DFT-r2SCAN run on Y2Ni3PdGe4 (space group No. 115) finished: nearest neighbours (Ni–Ge) = 2.32 Å, nearest neighbours (Pd–Ge) = 2.46 Å, nearest neighbours (Y–Ge) = 3.10 Å
DFT-r2SCAN run on Mg7In2Ga2 (space group No. 12) finished: volume = 22 Å³/atom